gaseous GeH2MeCl⁻, doublet, anion of: chloro(methyl)germane by ωB97X-D3(BJ) (remark: the ion is at best metastable) => largest C–Ge–H bond angle 106 degrees, smallest Cl–Ge–H bond angle 94 degrees, largest Cl–Ge–H bond angle 156 degrees, hydrogen–germanium–hydrogen angle 101 degrees